Formula, Symmetry, System, Theory, Remark, Result
LiBaSrMg2AlN4, P21/m, -, HSE06, -, calculated direct gap Eg^dir 2.74 eV
PbCdI4, P21/c, (011) facet, r²SCAN+rVV10, -, IP 6.43 eV
HfNiGe, F-43m, -, r²SCANh, -, calculated VBM–CBM gap 1.00 eV
ScMgBi2, P-3m1, -, r²SCAN+rVV10, -, K0 52 GPa
CaAg2SiSe4, I222, -, HSE06 with spin-orbit coupling, -, "ΔEg (smallest vertical gap minus band gap, HSE06 with SOC) 0.51 eV; HSE06 energy gap without minus with spin-orbit interaction 0.00 eV"
Y10Pt5Sb, P4/nbm, -, r2SCAN, the magnetic order is undecided, highest magnetic moment on any atom 0.06 μB; magnetic polarization J 0.03 T; absolute spin polarisation at the Fermi level 1 %
FeGaAlSe4, I-4, -, r2SCAN, -, highest magnetic moment on any atom 3.32 μB; magnetic polarization J 0.00 T; min(E_non-FM) − EFM -17 meV per magnetic atom
3C-SiC, F-43m, "ion: Cu, by: interstitial, directions: 1", "a search for hops corrected in HSE06 (with a learned potential, which alone relaxed some or all structures)", -, copper interstitial migration energy along the most favorable pathway (HSE06) 1.61 eV
Mg11Cd6InSe6S12, P1, -, r2SCAN, -, shear modulus 16 GPa; elastic modulus (E) 45 GPa
Lu2HfSnS6, C2/m, -, HSE06, -, calculated direct gap Eg^dir 2.35 eV
ullmannite-type BiIrS, -, elements: metals, r²SCAN+rVV10, -, E_form of the lowest-energy stoichiometric antisite pair 4.46 eV
CdP2O6N2H6, P3, (11-21) facet, r²SCAN+D4, may be polar, E_surf 0.94 J/m2
KBa2La2(BO3)3Te, C2221, -, r²SCAN+rVV10, -, heat of formation -2.98 eV/atom
Li11AlO24, C2/m, -, "a learned potential, on a structure that the potential relaxed and DFT didn't", -, "MLIP-relaxed volume (no DFT relaxation) 8.75 Å^3/atom; E_f (MLIP energy and geometry, not DFT-relaxed) -1.103 eV/atom; ΔE_MLIP vs. competing phases (MLIP-relaxed, not DFT-relaxed) 177 meV atom⁻¹"
Cs2InGaF6, R3, -, r2SCAN, -, net magnetization 0.00 μB per atom
Sn3GeSe4, Pm, -, HSE06, -, calculated direct gap Eg^dir 1.28 eV; calculated Eg (with SOC) 1.02 eV
Zn2AlAsSe2, C222, -, G0W0@r²SCAN (with r²SCAN's spin-orbit coupling added), -, "calculated direct bandgap Eg,dir (G0W0 with SOC) 2.52 eV; calculated energy difference between the lowest direct and fundamental quasiparticle gaps (G₀W₀ including spin–orbit coupling) 0.00 eV"
Ta2N3, Ia-3, -, r2SCAN, -, heat of formation -1.17 eV/atom
Rh2InP2, I4/mmm, -, r²SCAN+rVV10, -, net magnetization 0.00 μB per atom
Ba15GdMgSc15O40, P1, -, r2SCAN, -, K0 107 GPa
Ti2Ge2Nb2N3, P-3m1, (0001) facet, r2SCAN, -, E_surf 0.67 J/m2
La4Ni13Br, R-3m, -, r2SCAN, the magnetic order is undecided, highest magnetic moment on any atom 0.48 μB; magnetic polarization J 0.09 T; absolute spin polarisation at the Fermi level 41 %; min(E_non-FM) − EFM 0.0 meV per magnetic atom
Y2ZnTe4, Pnma, -, r²SCAN+rVV10, -, net magnetization 0.00 μB per atom
WMnIr6, P-6m2, -, r2SCAN, -, rms Fermi velocity 3.80 10⁵ m/s; plasma frequency for light polarized along a 3.29 eV; plasma energy along the b direction 3.29 eV; plasma frequency along the c axis 4.46 eV
Ta3Nb4N8, P-6m2, (0001) facet, r2SCAN, -, E_surf 1.04 J/m2
Ti4Ta2Ge3C4, P-6m2, -, r2SCAN, -, K0 191 GPa
MnPd2Cd, P2/m, -, r2SCAN, -, net magnetization 0.00 μB per atom
TiB2, I41/amd, dilute limit of Cu doping, r2SCAN, -, enthalpy of dissolution per Cu atom 2.25 eV; enthalpy of dissolution per Cu atom at saturation 2.29 eV; Cu impurity relaxation volume Ω_rel 9.3 Å³; ΔH_sol(saturation) − ΔH_sol(elemental reference) 0.04 eV
Ta2BC, Cmcm, -, r2SCAN, -, shear modulus 179 GPa; elastic modulus (E) 449 GPa
Co12Pt17, I-43m, -, r2SCAN, -, net magnetization 1.10 μB per atom
Ba5PtAuAl18, Cm, -, r2SCAN, -, average volume per atom 23.2 Å^3/atom
Bi2Mg4Al8Te13, I-4, -, r²SCAN+rVV10, -, volumetric mass density 4.56 g/cm^3; energy relative to the most stable decomposition products 10 meV atom⁻¹; cohesive energy per atom 3.37 eV/atom